{"formula": "niobium(IV) carbide", "sg": "Fm3̄m, no. 225", "case": "one F atom captured by the C monovacancy, fluorine with 6 Nb and 12 C in its coordination shell", "xc": "r2SCAN+rVV10 on rescaled r2SCAN geometries", "remark": "not checked against measurements", "binding energy of interstitial F to the vacancy (positive if they attract, without zero-point energy) [eV]": 4.20, "binding energy of interstitial F to the vacancy (positive if they attract, with zero-point energy from r2SCAN) [eV]": 4.21}
{"formula": "cobalt disilicide", "sg": "Fm3̄m, no. 225", "case": "one F atom captured by the Co monovacancy, nearest neighbors of F: 2 Si", "xc": "r2SCAN+rVV10 on rescaled r2SCAN geometries", "remark": "not checked against measurements", "binding energy of interstitial F to the vacancy (positive if they attract, without zero-point energy) [eV]": 1.23, "binding energy of interstitial F to the vacancy (positive if they attract, with zero-point energy from r2SCAN) [eV]": 1.23}